DFT results

Calculations on Ga5P3Te2S (space group Pmm2) with DFT-r2SCAN yield an energy separation between the two highest valence bands of 0.06 eV.

With DFT-r2SCAN, we obtain for Mg2GaSbO6 (space group R3) an energy separation between the two highest valence bands of 0.03 eV.

With DFT-r2SCAN, we obtain for PaNaOS<sub>2</sub> (space group Cmcm, No. 63) an energy separation between the two highest valence bands of 0.67 eV.

With r2SCAN+rVV10, we obtain for Bi<sub>2</sub>ZnRb<sub>4</sub> (space group R-3m, No. 166) an energy separation between the two highest valence bands of 0.00 eV.

Calculations on ordered K<sub>0.25</sub>Na<sub>0.75</sub>Cl (space group Cmmm, No. 65) with r2SCAN+rVV10 yield an energy separation between the two highest valence bands of 0.00 eV.

Calculations on AuHoO<sub>3</sub> (space group P2<sub>1</sub>/m, No. 11) with DFT-r2SCAN yield an energy separation between the two highest valence bands of 0.47 eV.

Calculations on ScRbFr<sub>2</sub>Br<sub>6</sub> (space group Fm-3m, No. 225) with r2SCAN+rVV10 yield an energy separation between the two highest valence bands of 0.00 eV.

With DFT-r2SCAN, we obtain for ZnH4C4O4 (space group C2/c) an energy separation between the two highest valence bands of 0.00 eV.

With r2SCAN+rVV10, we obtain for C<sub>6</sub>H<sub>15</sub>Cl<sub>2</sub>N (space group P-1, No. 2) an energy separation between the two highest valence bands of 0.01 eV.

Calculations on BiY<sub>2</sub>Na<sub>3</sub>Se<sub>6</sub> (space group C2/m, No. 12) with r2SCAN+rVV10 yield an energy separation between the two highest valence bands of 0.10 eV.

With r2SCAN+rVV10, we obtain for LaZnInTe₃ (space group Cmcm) an energy separation between the two highest valence bands of 0.45 eV.

With DFT-r2SCAN, we obtain for ZrTlNaF<sub>6</sub> (space group P-31c, No. 163) an energy separation between the two highest valence bands of 0.32 eV.

Calculations on HgAg<sub>2</sub>SI<sub>2</sub> (space group Cmc2<sub>1</sub>, No. 36) with r2SCAN+rVV10 yield an energy separation between the two highest valence bands of 0.04 eV.

With r2SCAN+rVV10, we obtain for NaAg2SbCl6 (space group R3) an energy separation between the two highest valence bands of 0.00 eV.

Calculations on C<sub>17</sub>H<sub>16</sub>N<sub>2</sub>O<sub>3</sub> (space group P-1, No. 2) with r2SCAN+rVV10 yield an energy separation between the two highest valence bands of 0.11 eV.

With DFT-r2SCAN, we obtain for V<sub>2</sub>SnSrO<sub>8</sub> (space group P-3m1, No. 164) an energy separation between the two highest valence bands of 0.10 eV.

With r2SCAN+rVV10, we obtain for Ag<sub>2</sub>SrNa<sub>2</sub>Sb<sub>2</sub> (space group R-3m, No. 166) an energy separation between the two highest valence bands of 0.00 eV.

Calculations on C15H15N5O3Zn (space group P-1) with r2SCAN+rVV10 yield an energy separation between the two highest valence bands of 0.00 eV.

With r2SCAN+rVV10, we obtain for Rb<sub>3</sub>SeF (space group Pm-3m, No. 221) an energy separation between the two highest valence bands of 0.00 eV.

Calculations on C<sub>15</sub>H<sub>11</sub>F<sub>2</sub>NO (space group P-1, No. 2) with r2SCAN+rVV10 yield an energy separation between the two highest valence bands of 0.01 eV.

With r2SCAN+rVV10, we obtain for C<sub>20</sub>H<sub>16</sub>Cl<sub>2</sub>O<sub>4</sub>S<sub>2</sub> (space group P-1, No. 2) an energy separation between the two highest valence bands of 0.09 eV.

With DFT-r2SCAN, we obtain for VCdO<sub>3</sub>Cl (space group Pnma, No. 62) an energy separation between the two highest valence bands of 0.00 eV.

Calculations on LaPdBr (space group P-3m1) with r2SCAN+rVV10 yield an energy separation between the two highest valence bands of 1.15 eV.

Calculations on C<sub>12</sub>H<sub>10</sub>Br<sub>2</sub>N<sub>2</sub>Zn (space group P-1, No. 2) with r2SCAN+rVV10 yield an energy separation between the two highest valence bands of 0.01 eV.